Simulation summary

ordered SrRu2GeAs0.5P0.5 in Amm2, No. 38 (+2% biaxial strain parallel to (100)) was studied in MACE-MPA-0 (machine-learned potential), where its frequency of the lowest Γ-point optical mode (negative values denote imaginary frequencies) equals 81.32 cm⁻¹.
Al1 Ca1 Cu2 in R-3m, No. 166 was studied in PBEsol, where its frequency of the lowest Γ-point optical mode (negative values denote imaginary frequencies) equals 116.0 cm⁻¹, its phonon-limited basal-plane resistivity at 300 K equals 5.201 μΩ-cm, its phonon contribution to the c-axis resistivity at 300 K equals 20.55 μΩ-cm, its e-ph coupling constant equals 0.300 and its electronic mean free path at T = 300 K equals 14.84 nm.
Within r2SCAN, HfIn3N4 in Pm-3m (-0.8% biaxial strain in the (110) plane) is found to have a frequency of the lowest Γ-point optical mode (negative values denote imaginary frequencies) of 106.9 cm⁻¹.
Within PBEsol, Pt1 Ru1 W1 in P4/nmm, No. 129 is found to have a frequency of the lowest Γ-point optical mode (negative values denote imaginary frequencies) of 52.53 cm⁻¹.
ordered GaP0.5As0.5 in P3m1, No. 156 (shear strain of +3.38% between the [11-20] and [1-100] directions) was studied in PBEsol, where its frequency of the lowest Γ-point optical mode (negative values denote imaginary frequencies) equals 39.74 cm⁻¹.
Within optB88-vdW, Au1 O2 Rh1 in R-3m, No. 166 is found to have a frequency of the lowest Γ-point optical mode (negative values denote imaginary frequencies) of 97.87 cm⁻¹.
Within PBEsol, Cu1 Se2 Y1 in P3m1, No. 156 is found to have a frequency of the lowest Γ-point optical mode (negative values denote imaginary frequencies) of 83.18 cm⁻¹.
Pb1 Si1 Sn1 Sr2 in Pm, No. 6 was studied in r2SCAN, where its frequency of the lowest Γ-point optical mode (negative values denote imaginary frequencies) equals 52.66 cm⁻¹.